First-principles data

BaAuInSn2 [I4mm]; r2SCAN; imaginary part of the interband dielectric function at 0.5 eV 32; imaginary part of the interband dielectric function at 0.75 eV 33; imaginary part of the interband dielectric function at 1 eV 24; imaginary part of the interband dielectric function at 1.25 eV 18; imaginary part of the interband dielectric function at 1.5 eV 18; imaginary part of the interband dielectric function at 2 eV 17
La2TiPt4Si3 [P-4m2]; r2SCAN; lightness in the CIE L*a*b* color space 72; a* 7; yellowness (b*) -5; metric chroma C*ab 8